formula, space group, case, method, remark, electron affinity χ [eV], experimental value
ordered Sc0.8Al0.2N, I4/m, "(1 1 0) facet, film thickness 4.9 Å", PBEsol, -, 2.08, -
Mo3SSe3Te2, Cm, "nanosheet, 1L nanosheet", PBE+D3(BJ), doubtful, 3.79, -
AlGaO3, R3c, "(11-20) facet, film thickness 7.3 Å", PBEsol, -, 4.82, -
InGaAl2N4, Cm, "(010) surface, 8.1 Å film", PBE0@PBE, -, 3.30, -
MoS3Se3W2, -, nanosheet, HSE06, doubtful, 3.37, -
BN, P-6m2, "nanosheet, 1L nanosheet", LDA, -, 1.69, "BN (cubic, F-43m): electron affinity = -0.3 eV"
ordered Sn0.5Ge0.5S, -, "Al_Sn in a sheet, 25% Al substitution", LDA, doubtful, 4.48, -
zinc-blende AlP, F-43m, "(110) surface, 9.7 Å film", r²SCAN, -, 4.69, -
zinc blende AsGa, F-43m, "(1 1 0) facet, film thickness 8.1 Å", WC+SOC, -, 3.97, "electron affinity = 4.07 eV (single crystal, (110) face, photoelectric threshold minus gap)"
2H-SSeW, -, "nanosheet, 1L nanosheet", vdW-DF-cx, doubtful, 3.51, -
B3 CTi, -, "(1 1 0) facet, film thickness 11.7 Å", r²SCAN+rVV10, -, 3.38, -
LiInTe2, P3m1, "(11-20) surface, 6.9 Å film", PBE, -, 4.25, -
rhombohedral Br3CsGe, -, "(11-20) facet, film thickness 4.0 Å", PBE+D3, -, 2.79, -
CdMgO4Zn2, Cm, "(0 1 0) facet, film thickness 8.3 Å", PBEsol, -, 4.51, -
ordered Al0.5Ga0.5N, P3m1, "(11-20) facet, film thickness 7.9 Å", PBE, -, 3.66, -
LiGaS2, P-3m1, "(10-10) surface, 12.2 Å film", PBEsol, -, 4.88, -
β-N4Si3, -, "(0001) facet, film thickness 7.3 Å", PBE, -, 3.91, N4Si3 (amorphous): electron affinity = 2 eV
Ge2Sn, C2/m, "(1 0 0) facet, H-terminated 6.3 Å slab", PBE+D3(BJ), -, 3.88, -
As2BaGa2, P21/c, "(0 1 0) facet, film thickness 14.8 Å", PBEsol, -, 2.69, -
BiSbTe3, P2/m, "nanosheet, 2 ML", PBE+D3(BJ), -, 4.34, -
PS3Zn, C2/m, "nanosheet, 2 ML", PBE+D3(BJ), -, 3.87, -
YScN2, P4/mmm, "(110) surface, 11.7 Å film", PW91, -, 3.18, -
NNaO2, Imm2, "(1 1 0) facet, film thickness 14.8 Å", PBEsol, -, 3.26, -
chalcopyrite CuGaSe2, I-42d, "(1 1 0) facet, film thickness 6.0 Å", PBE, -, 4.55, CuGaSe2 (I-42d): electron affinity = 4 eV
GaInO3, R-3, "(0001) facet, film thickness 19.1 Å", PBE, -, 4.55, -
LiP5, Pna21, "(1 0 0) facet, film thickness 10.5 Å", PBE, -, 3.92, -
GeSb2Se4, R3m, "nanosheet, 1L nanosheet", rev-vdW-DF2, doubtful, 5.77, -
PtPdSe2S2, P21/c, "(010) surface, 5.6 Å film", HSE06@PBE, -, 5.01, -
Ga2In4S3Se3, -, nanosheet, PBEsol+D3(BJ), doubtful, 4.27, -
3R-MoS2, R3m, "nanosheet, 2 ML", PBE+D3(BJ), doubtful, 4.24, MoS2 (P63/mmc): electron affinity = 4 eV
CdI2-type O2Pt, -, "nanosheet, 3 ML", vdW-DF-C09, -, 5.82, -
HfO4Sn, Cmmm, "(0 1 0) facet, film thickness 13.7 Å", PBE, -, 5.47, -